DFT results

1. dehydrated amorphous SiO2 with strained, exposed Si sites and 1.4 free OH/nm², C atom (in C9H24N3Zr; bonded to 3 H and N; C-N 1.45 Å) of reacted Zr(NEtMe)4 (split into C9H24N3Zr (on O and Si) and C3H8N (on Si)), coverage = 0.69/nm2: PBEsol ΔSCF on r2SCAN+rVV10 geometries (remark: not checked against measurements; one small patch, and a learned potential made the glass; the surface is metastable, as it has a lower form; other products may be lower) core-level C 1s binding-energy shift (relative to C bonded to 3 H and N in gaseous Zr(NEtMe)4) -0.62 eV
2. HfO2(-111) (monoclinic, hydroxylated, 2.3 terminal OH nm⁻² + 2.3 bridging OH nm⁻²), C atom (in C13H17Hf; bonded to H, 2 C and Hf; one of 8 alike) of the adsorbed product of the step O-H* + Hf(MeCp)2Me(OMe) → O-Hf(MeCp)2Me* + MeOH, coverage = 0.76/nm2: r2SCAN ΔSCF on r2SCAN+rVV10 geometries (remark: not checked against measurements; the product may have lower forms) core-level C 1s binding-energy shift (relative to C bonded to H, 2 C and Hf in gaseous Hf(MeCp)2Me(OMe), 1.42, 1.42 and 2.50 Å from its heavy neighbours) -0.25 eV, initial-state part of the C 1s shift (relative to C bonded to H, 2 C and Hf in gaseous Hf(MeCp)2Me(OMe), 1.42, 1.42 and 2.50 Å from its heavy neighbours) 0.60 eV, final-state (screening) part of the C 1s shift (relative to C bonded to H, 2 C and Hf in gaseous Hf(MeCp)2Me(OMe), 1.42, 1.42 and 2.50 Å from its heavy neighbours) -0.85 eV
3. clean Ru(0001) surface, C atom (bonded to 3 H and N; one of 6 alike) of intact adsorbed HfCp(NMe2)3, coverage = 0.99/nm2: r2SCAN ΔSCF on r2SCAN+rVV10 geometries (remark: not checked against measurements) core-level C 1s binding-energy shift (relative to C bonded to 3 H and N in gaseous HfCp(NMe2)3, after adding the adsorbate-free surface's work function) 0.04 eV, initial-state part of the C 1s shift (relative to C bonded to 3 H and N in gaseous HfCp(NMe2)3, after adding the adsorbate-free surface's work function) 2.61 eV, final-state (screening) part of the C 1s shift (relative to C bonded to 3 H and N in gaseous HfCp(NMe2)3, after adding the adsorbate-free surface's work function) -2.57 eV
4. 0.5 ML O(3-fold hollow)/Mo(110)-(2×1), C atom (in C8H8O2Ru; bonded to O and Ru) of reacted tricarbonyl(1,3-cyclohexadiene)ruthenium (split into C8H8O2Ru (on Mo and O) and CO (on Mo)), coverage = 0.89/nm2: RPBE ΔSCF on r2SCAN+rVV10 geometries (remark: not checked against measurements; other products may be lower) core-level C 1s binding-energy shift (relative to C bonded to O and Ru in gaseous Ru(chd)(CO)3, after adding the adsorbate-free surface's work function) -2.14 eV
5. TiN(111) covered by 2/3 ML O + 1/3 ML OH, both on the N sites that continue the bulk lattice, C atom (in C4HF5, which has no bond to the surface; bonded to 2 C and F) of reacted hexafluorobutadiene (split into C4HF5 (with H from the slab, with no bond to the surface) and HF (with H from the slab, with no bond to the surface)), coverage = 1.08/nm2: RPBE ΔSCF on r2SCAN+rVV10 geometries (remark: not checked against measurements; an idealized termination; other products may be lower; a charge-transfer final state, so the main line may lie higher) core-level C 1s binding-energy shift (relative to C bonded to 2 C and F in gaseous C4F6, after adding the adsorbate-free surface's work function) -3.34 eV
6. F/a-Al2O3 at 7.2 F atoms nm⁻², C atom (bonded to 3 H and C; C-C 1.54 Å; one of 2 alike) of intact adsorbed AlEt3, coverage = 0.90/nm2: r2SCAN ΔSCF on r2SCAN+rVV10 geometries (remark: not checked against measurements; one small patch, and a learned potential made the glass; the surface is metastable, as it has a lower form; partly dissociated, with a bond stretched by over 18%; a bond of the surface opens) core-level C 1s binding-energy shift (relative to C bonded to 3 H and C in gaseous AlEt3) 0.00 eV, initial-state part of the C 1s shift (relative to C bonded to 3 H and C in gaseous AlEt3) 0.72 eV, final-state (screening) part of the C 1s shift (relative to C bonded to 3 H and C in gaseous AlEt3) -0.72 eV
7. 4H-silicon carbide, interstitial Ta atom (Ta_i), 4H polytype, charge +3, atom: C with 3 Si at 1.86 to 1.98 Å and 1 Ta at 1.93 Å, 1.9 Å from the defect: HSE06 ΔSCF on r2SCAN geometries (remark: such values missed their lab check) core-level C 1s binding-energy shift (relative to the same site in the perfect crystal) 1.60 eV, core-level C 1s binding-energy shift (relative to the mean over C's sites in the perfect crystal) 1.58 eV
8. clean Ir(111) surface, C atom (in C14H17Ru; bonded to 3 H and C) of the adsorbed product of the step Ru(EtCp)2 → C14H17Ru* + H* (Ru(EtCp)2 dissociates at a C-H bond of an ethyl's CH3), coverage = 0.98/nm2: RPBE ΔSCF on r2SCAN+rVV10 geometries (remark: not checked against measurements; the product may have lower forms) core-level C 1s binding-energy shift (relative to C bonded to 3 H and C in gaseous Ru(EtCp)2, after adding the adsorbate-free surface's work function) -0.31 eV